First-principles data

K3MgCd2F9 (P-3m1)
functional: r2SCAN
remark: doubtful: the cell and its end members may not have kept one structure
energy of mixing from KMgF3 and KCdF3 in the Pm-3m structure: -0.694 meV/atom